Calculated properties

[ωB97M-V//r2SCAN+rVV10 with a CCSD(T) cluster correction] amorphous SiO2 with 4.1 OH per nm², etch step (*O)2SiF2 + HF(g) + NH3(g) → (*O)SiF3 + *OH + NH3(g) (HF breaking the Si-O back bond, with NH3 as the proton's relay; once the site has reacted with 1 HF), at a site where one Si atom starts bonded to F at 1.57, F at 1.57, O at 1.61, O at 1.61 Å, 1.45 nm² cell (remark: r2SCAN+rVV10 missed its lab check on barriers; a better way to the gas may need less; one patch of a glass that a learned potential made; one site of one small amorphous model; the surface is metastable, as it has a lower form): Ea,overall (largest rise from any state to a later one, incl. desorption) = 1.06 eV
[r2SCAN+rVV10] hydroxylated m-HfO₂(1̄11) with 2.3 terminal and 2.3 bridging OH per nm², reaction O-H* + NbCl5 → O-NbCl4* + HCl (first ligand exchange), calculated in a cell of 1.31 square nanometers (remark: this method missed its lab check on barriers; a surface atom is also pulled from its site; other bonds change too; the path ends above the lowest product, and the step's own rise may be far lower; the saddle covers only part of the step): overall ΔE‡ including the desorption step (greatest rise from any state to any that follows it) = 1.41 eV
[r2SCAN+rVV10 on rescaled rev-vdW-DF2 geometries] outward diffusion of P at the Si-terminated PtSi(011) surface, axes b < a < c, 1.3 P atoms/nm², from its most stable site up to 2.37 Å deep to that on the surface (remark: not checked against measurements; metastable, as a structure with a displaced host atom lies over 1 eV lower; the saddle leads to a state with a displaced host atom): zero-point-exclusive overall barrier height = 0.37 eV
[rev-vdW-DF2//r2SCAN+rVV10] (0001)-oriented α-Al₂O₃ with a hydroxylated surface, 15.3 bridge-bonded OH per nm², reaction O-H* + Cu(hfac)2 → O-Cu(hfac)* + Hhfac (first ligand exchange), cell cross-section 1.37 nm² parallel to the surface (remark: r2SCAN+rVV10 missed its lab check on barriers): Ea,overall incl. desorption (largest energy increase from any state to a later one) = 2.03 eV
[HSE06-D3(BJ)//r2SCAN+rVV10] surface-fluorinated monoclinic ZrO₂(1̄11) (F coverage: 18.0 atoms/nm²), ligand transfer F* + BBr3 → Br* + BFBr2, which hands Br to a top Zr atom (originally bonded to 5 F and 3 O), simulation cell with a 1.33 nm² cross-section parallel to the surface (remark: r2SCAN+rVV10 missed its lab check on barriers; a higher saddle may lie on the way; includes a rearrangement after desorption; the starting site has a lower form; the surface is metastable, as it has a lower form): Ea,overall (largest rise from any state to a later one, incl. desorption) = 0.48 eV